First-principles data

CoRuV6 (space group #200) | HISS | average volume per atom 12 Å3/atom
PbSnSSe (space group P2/m), -1.6% biaxial strain in the (010) plane | HSE06 | average volume per atom 26 Å3/atom
CdSSeTe4Zn5 (space group #8) | r2SCAN | average volume per atom 27 Å3/atom
Cu4HfMgZn2 (space group #123) | r2SCAN | average volume per atom 14 Å3/atom